| Crystal | System | Method | Remark | E$_{B}$(Ru 3d5/2) (E$_{F}$ = 0, calibrated to one experimental line) [eV] | Ru 3d5/2 chemical shift referenced to the substrate's own Ru 3d5/2 line [eV] |
|---|---|---|---|---|---|
| bare (0001)-oriented ruthenium surface | surface Ru atom (bonded to 9 Ru, and to Cl of the adsorbate; level with the adsorbate-free surface's top heavy atom; one of 3 alike) beside reacted HfCp2Cl2 (split into C10H10ClHf (on Ru) and Cl (on Ru)), coverage 0.99 per nm² | RPBE ΔSCF on r2SCAN+rVV10 geometries | its lab check passed, but had no case like this; other products may be lower | 279.74 | -0.25 |